{"compound": "α-cristobalite SiO2(101) with 4.9 single silanols per nm²", "system": "band of the bend of OH bonded to Si (the higher in wavenumber of 2 such; one mode per cell) at the reacting site before the step Zn-O-H* + Hf(NMe2)4 → Zn-O-Hf(NMe2)3* + HNMe2 (earlier: ZnMe2 binds at O-H and loses Me as CH4, then H2O replaces the grafted group's Me with OH, releasing CH4), 1.6 nm² cell", "method": "DFT-PBEsol", "remark": "not checked against measurements; rough, from few k-points", "total in-plane IR intensity per cell (both components added) [km/mol]": 55}
{"compound": "H:Si(001)-2×1", "system": "band of the bend of SiH bonded to two Si and Sn (the lower in wavenumber of 2 such; one mode per cell) at the reacting site before the step H* + H* → H2(g) (at neighbouring atoms of two dimers in one row (Si-H and Sn-H)), 2.4 nm² cell", "method": "rev-vdW-DF2", "remark": "not checked against measurements", "IR intensity per cell with the field normal to the surface [km/mol]": 0.1}
{"compound": "uncovered (111) face of iridium", "system": "band of the symmetric C-H stretch of CH2 bonded to C and Ir (one mode per cell) at the reacting site after the step Ru(EtCp)2 → C14H17Ru* + H* (Ru(EtCp)2 dissociates at a C-H bond of an ethyl's CH3), 1.0 nm² cell", "method": "r²SCAN+rVV10", "remark": "not checked against measurements; the product may have lower forms", "IR intensity per cell with the field normal to the surface [km/mol]": 0.1}
{"compound": "bare InP(110)", "system": "band of the Hf-P stretch of P bonded to Hf and three In (mixed with the symmetric Hf-Cl stretch of Cl bonded to Hf and In; motion of the slab's own bonds; one mode per cell) at the reacting site after the step HfCl4 → HfCl3* + Cl*, 1.5 nm² cell", "method": "rev-vdW-DF2", "remark": "not checked against measurements; the product may have lower forms", "IR intensity per cell with the field normal to the surface [km/mol]": 8.7}
{"compound": "amorphous InGaZnO4 with 6.9 OH/nm²", "system": "band of the O-H stretch of OH bonded to Ga (one mode per cell) at the reacting site before the step O-H* + TiCl4 → O-TiCl3* + HCl, 1.2 nm² cell", "method": "rev-vdW-DF2", "remark": "not checked against measurements; one small patch, and a learned potential made the glass", "IR intensity per cell with the field normal to the surface [km/mol]": 3.6}
{"compound": "uncovered (0001) face of ruthenium", "system": "band of the umbrella of CH3 bonded to Ru and Si (2 modes per cell) at the reacting site before the step SiMe3* → SiMe2* + Me* (earlier: SiMe3(NMe2) dissociates at its bond to NMe2), 1.0 nm² cell", "method": "rev-vdW-DF2", "remark": "not checked against measurements", "IR intensity per cell with the field normal to the surface [km/mol]": 1.2}
{"compound": "bare α-Al2O3(0001) slab", "system": "band of the antisymmetric deformation of CH3 bonded to Si (the higher in wavenumber of 2 such; one mode per cell) at the reacting site after the step SiMe3Cl → SiMe3* + Cl*, 1.4 nm² cell", "method": "DFT-PBEsol", "remark": "not checked against measurements; other bonds also changed, which the equation doesn't show; the product may have lower forms", "IR intensity per cell with the field normal to the surface [km/mol]": 2.9}
{"compound": "bare W(110)", "system": "band of the in-plane vibration of H bonded to three W (the lower in wavenumber of 2 such; 2 modes per cell) at the reacting site after the step aniline → NHPh* + H* (aniline dissociates at a bond to H), 1.1 nm² cell", "method": "DFT-PBEsol", "remark": "not checked against measurements; the product may have lower forms", "IR intensity per cell with the field normal to the surface [km/mol]": 0.0}
{"compound": "(NH2 + H)/AlN(10-10) at full coverage (one NH2 atop each surface Al, one H atop each surface N)", "system": "band of the wag of NH2 bonded to Al (one mode per cell) at the reacting site after the step N-H* + Hf(NMe2)4 → N-Hf(NMe2)3* + HNMe2, 0.9 nm² cell", "method": "rev-vdW-DF2", "remark": "not checked against measurements; the product may have lower forms; less sure, as it couples to atoms that were held", "IR intensity per cell with the field normal to the surface [km/mol]": 1.4}
{"compound": "uncovered (110) face of molybdenum", "system": "band of the in-plane vibration of H bonded to three Mo (mixed with the up-and-down vibration of H bonded to three Mo; the higher in wavenumber of 2 such; one mode per cell) at the reacting site before the step OMe* + H* → MeOH (earlier: MeOH dissociates at a bond to H), 1.1 nm² cell", "method": "rev-vdW-DF2", "remark": "not checked against measurements", "IR intensity per cell with the field normal to the surface [km/mol]": 0.3}
{"compound": "Si3N4 (amorphous, surface NH2: 4.3 nm⁻², surface NH: 4.3 nm⁻²)", "system": "band of the symmetric N-H stretch of weakly hydrogen-bonded NH2 bonded to Si (mixed with the symmetric N-H stretch of weakly hydrogen-bonded NH2 bonded to Hf and Si; one mode per cell) at the reacting site after the step N-H* + HfCl4 → N-HfCl3* + HCl, 1.2 nm² cell", "method": "DFT-PBEsol", "remark": "not checked against measurements; one small patch, and a learned potential made the glass; the product may have lower forms; rough, from few k-points", "total in-plane IR intensity per cell (both components added) [km/mol]": 130}
{"compound": "bare InAs(110)", "system": "band of the symmetric C-H stretch of CH3 bonded to N (one mode per cell) at the reacting site after the step SiMe3(NMe2) → SiMe3* + NMe2*, 1.6 nm² cell", "method": "r²SCAN+rVV10", "remark": "not checked against measurements; the product may have lower forms", "IR intensity per cell with the field normal to the surface [km/mol]": 0.0}
{"compound": "hydroxylated (111) facet of bixbyite-structured Y2O3 with 3.1 bridged OH groups/nm²", "system": "band of the Mo-Cl stretch of Cl bonded to Mo (mixed with the skeletal bend at Mo bonded to Cl and three O; one mode per cell) at the reacting site after the step O-H* + MoO2Cl2 → O-MoO2Cl* + HCl, 1.9 nm² cell", "method": "DFT-PBEsol", "remark": "not checked against measurements; the product may have lower forms", "IR intensity per cell with the field normal to the surface [km/mol]": 64}
{"compound": "Ge(100)-p(2×2) (clean, buckled dimers)", "system": "band of the skeletal bend at Ge bonded to three Ge and N (one mode per cell) at the reacting site after the step Hf(NEtMe)4 → Hf(NEtMe)3* + NEtMe*, 1.3 nm² cell", "method": "DFT-PBEsol", "remark": "not checked against measurements; another conformer than in r2SCAN+rVV10; the product may have lower forms", "IR intensity per cell with the field normal to the surface [km/mol]": 0.1}
{"compound": "m-HfO2(-111) surface without adsorbates", "system": "band of the C-H stretch of CH3 bonded to Si (one mode per cell) at the reacting site after the step SiMe3Cl → SiMe3* + Cl*, 1.3 nm² cell", "method": "DFT-PBEsol", "remark": "not checked against measurements; the product may have lower forms; rough, from few k-points", "total in-plane IR intensity per cell (both components added) [km/mol]": 4.6}
{"compound": "Si0.5Ge0.5(100) bearing OH at the Si end and H at the Ge end of each dimer, zigzagging along the dimer row", "system": "band of the antisymmetric Si-C stretch of CH3 bonded to Si (mixed with the rock of CH3 bonded to Si; 2 modes per cell) at the reacting site after the step O-H* + SiMe3(NMe2) → O-SiMe3* + HNMe2, 1.2 nm² cell", "method": "rev-vdW-DF2", "remark": "not checked against measurements; one random arrangement of the alloy; the product may have lower forms", "IR intensity per cell with the field normal to the surface [km/mol]": 0.5}